Simulation summary

Calculations on BiRu2AsO6 in R3, rhombohedral (+1% (0001) biaxial strain) with DFT-PBEsol yield an E_strained − E_unstrained of 2.293 meV per atom and an average in-plane stress (tensile positive) of 3.389 GPa.
Calculations on a sheet of W3SSe5 with DFT-r2SCAN (remark: doubtful) yield an EA of 3.59 eV.
Calculations on AgCu3Ni2Sn2 in Amm2 (at 16 GPa) with MACE-MPA-0 (machine-learned potential) yield an average volume per atom of 13.3 Å3/atom.
Calculations on Nb2O2F3 in C2/c, monoclinic with DFT-r2SCAN (remark: doubtful) yield a DOS within ~0.4 eV of EF of 0.380 states/eV per atom.
With DFT-PBEsol, we obtain for Sr2ZrHfO6 in I4/m, tetragonal a conduction-band effective mass of 0.65 m0.
Calculations on ordered In0.75Al0.25N in Cm, monoclinic with optB88-vdW yield a direction-averaged hole mass mh (harmonic mean) of 0.161 m0.
Calculations on a two-dimensional structure of PbSeO3 (biaxially strained in plane by +3%) with PBE0@PBE yield an ionisation energy of 7.24 eV.
With DFT-PBEsol, we obtain for Zr2GeSiO8 in I-4, tetragonal (+3% biaxial strain parallel to (110), zero out-of-plane strain) an E_strained − E_unstrained of 27.14 meV per atom and an average in-plane stress (tensile positive) of 13.23 GPa.